Simulation summary

amorphous InGaZnO4 of low density (5.53 g/cm³), O atom (bonded to 2 In, 1 Ga and 1 Zn; to 1 In, 1 Ga and 2 Zn without the defect; 3.09 Å from the defect) at an O vacancy holding one H (charge -1; as H on metal; the missing O was bonded to 1 In and 2 Zn; nearest metals Zn at 1.2 Å, In at 1.9 Å, Zn at 2.1 Å, Ga at 3.1 Å and Zn at 3.7 Å)
functional: HSE06 on r2SCAN geometries
remark: such values missed their lab check; a learned potential made the glass; metals trap two of the electrons, and in HSE06 such forms are almost never as stable as charge +1; includes a lasting rearrangement of the glass
oxygen-17 quadrupolar coupling C_Q: -3.90 MHz